Compound & Case & Functional & Remark & Activation barrier from the adsorbed state [eV] & Transition-state energy relative to the separated reactants [eV] & Reaction energy with the products still adsorbed, referenced to the separated reactants [eV] & ΔE, separated reactants → separated products [eV] & Energy cost of desorbing the volatile by-product [eV] \\
\hline
methylated a-SiO$_2$ (SiOCH model) with 2.8 Si-CH$_3$ and 1.4 OH per nm² & reaction C4H12NSi* + H2O → C4H13NOSi + H* at a full inhibitor layer of bis(dimethylamino)dimethylsilane (bound by SiMe2(NMe2)2 + H* → SiC4H12N* + C2H7N; 0.7 per nm²), A = 1.45 nm² per cell & rev-vdW-DF2//r²SCAN+rVV10 & r2SCAN+rVV10 missed its lab check on layers' densities and losses; one patch of a glass that a learned potential made; the slab may have a lower form & 1.49 & 1.21 & -0.23 & 0.58 & 0.81 \\